Calculated properties

formula & case & method & remark & result \\
\hline
dimerized Si(100)-(2×1) with one terminal Si-H bond per dimer atom & etch step (*Si)2(*SiH)SiF + HF(g) → (*Si)2SiF2 + *SiH2 (HF breaking the Si-Si dimer bond; doped with As; As in place of a subsurface Si, two bonds from the site), 1.18 nm² surface cell & rev-vdW-DF2//r²SCAN+rVV10 & not checked against measurements; a state is metallic, and so sensitive to the k-mesh; for very heavy doping, and the dopant's effect is uncertain by about 0.1 eV & ΔE (separated reactants → product) -1.29 eV \\
gaseous HfFCl2⁺ & singlet, cation of: dichlorofluorohafnium & ωB97X-D3(BJ) & - & Hirshfeld charge of the hafnium atom 1.23 e; Hirshfeld charge of the fluorine atom -0.18 e; Hirshfeld net atomic charge on each chlorine -0.02 e \\
gas-phase reaction In(hfac)3 → In(hfac)2 + hfac & hfac: hexafluoroacetylacetonato & PBE0-D3(BJ) & - & d_reactant(In-O), leaving ligand 2.141 Å; total Wiberg-Mayer bond order to the dissociating ligand 0.79; net Bader charge on the leaving group in the reactant -0.71 e; electronic dissociation energy to frozen fragments 433 kJ mol⁻¹ \\
reaction CoCp(CO)2* → Co(cyclo[CCHCHCHCH])(CO)2* + H* on Al/Co-terminated CoAl(110) & - & r²SCAN+rVV10//rev-vdW-DF2 & the same calculation in rev-vdW-DF2 missed its lab check; it probably has a faster way to split; the slab's lower magnetic state isn't used & transition-state level on the energy profile, with the gas-phase reactant as zero -3.14 eV \\